Calculated properties

Task: estimate the r2SCAN result for a Sn substitutional on Bi in PdBi2 [Pa-3] (1 in 16).
Answer: lattice constant a 6.758 Å, mean distance from the doped site to its 4 nearest neighbours 2.800 Å and change in volume per atom -0.656 %

Q: What does r2SCAN give for Ga substituting for Si in Mg2Si [Pnma] (1 in 16)?
A: The lattice constant a is 7.003 Å, the lattice constant b is 4.187 Å, the lattice constant c is 8.017 Å, the mean distance from the doped site to its 9 nearest neighbours is 2.834 Å and the change in volume per atom is 0.230 %.